## Lu2VAsO8 (space group I-4m2)
DFT (PBEsol) results
remark: doubtful
hole eff. mass (directional harmonic avg.): 5.036 m_e

## orthorhombic Na₅LiC₆(010) slab (space group Imm2, orthorhombic), slab thickness = 12.1 Å
PET-OMat-S (machine-learned potential) results
surface energy per unit area: 0.39 J/m2